Simulation summary

Crystal	Symmetry	System	Theory	Remark	Result
TaMoRh2	P4/mmm, tetragonal	superlattice with a 1 + 1 repeat	PBEsol	-	elastic stiffness constant C33 468.4 GPa; elastic stiffness constant C44 148.1 GPa; VRH Poisson's ratio 0.310; aggregate compressional wave velocity V_P 5.705 km s⁻¹; S-wave velocity of the polycrystalline material 2.994 km s⁻¹; Debye temperature (elastic) 406.0 K
SnHgSe2	-	nanosheet, two monolayers stacked with a 180° twist, selenium above tin	r²SCAN+D3(BJ)	-	bilayer E_bind per unit area 0.280 J/m^2
W6SnPb	F4132, cubic	superlattice with a 2 + 2 repeat	PET-OMAD-S (machine-learned potential)	-	Voigt–Reuss–Hill shear modulus 97.75 GPa; Young's modulus E in the Hill approximation 258.4 GPa; VRH Poisson's ratio 0.322; aggregate compressional wave velocity V_P 4.588 km s⁻¹; S-wave velocity of the polycrystalline material 2.353 km s⁻¹; Debye temperature (elastic) 306.4 K
Ag2In	Cmcm, orthorhombic	-	LDA	doubtful: it includes the strain energy of another functional's geometry	formation enthalpy 0.0 eV/atom
AgFeCl3I	P1, triclinic	-	HSE06	-	largest local magnetic moment (spin contribution) 3.967 μ_B
MgTaPt2	P4/mmm, tetragonal	-	r2SCAN	-	elastic stiffness constant C33 245.8 GPa; elastic stiffness constant C44 118.4 GPa; VRH Poisson's ratio 0.276; aggregate compressional wave velocity V_P 4.423 km s⁻¹; S-wave velocity of the polycrystalline material 2.460 km s⁻¹; Debye temperature (elastic) 324.7 K
HfVSe2S2	P-3m1, trigonal	superlattice with a 2 + 2 repeat	rMS-RPBEl	-	density of electronic states g(E) within roughly 0.4 eV on either side of the Fermi level 0.451 states/eV per atom; spin polarization near E_F 74.49 %; largest local magnetic moment (spin contribution) 1.415 μ_B
Cs2CAs2	C2/m, monoclinic	-	AM05	doubtful: it includes the strain energy of another functional's geometry	formation enthalpy 0.0 eV/atom
NiAu2Zn	P4/mmm, tetragonal	-	PBEsol	-	cell volume per atom 14 Å^3/atom
Ag2In2SeSTe2	R3m, rhombohedral	superlattice with a 1 + 1 repeat	r2SCAN	-	formation enthalpy -0.3 eV/atom
CrFePt2	Pmm2, orthorhombic	-	BEEF-vdW	not the ground state	calculated band gap 0.0 eV
AuSF	C2/m	-	HSE06+D3(BJ)	-	cell volume per atom 18 Å^3/atom